Calculated properties

crystal & symmetry & system & theory & valence band maximum below the vacuum level [eV] \\
\hline
Pb3SSeTe & P3m1 & (11-20) surface, 6.6 Å film & DFT (PBEsol) & 4.71 \\